DFT results

Calculations on the intermediate in the aqueous cleavage of the Si-F bond of Si(OH)3-F by acid hydrolysis with H3O⁺ (2 further explicit waters, etchant at 1 mol/L, associative path; at this point: adduct) with ωB97M-V/SMD//B3LYP-D4 yield a Si-F Wiberg bond order (bond to the leaving group) of 0.53, an intrinsic atomic orbital charge on the central Si of 1.95 e and an intrinsic atomic orbital charge on the leaving F of -0.64 e.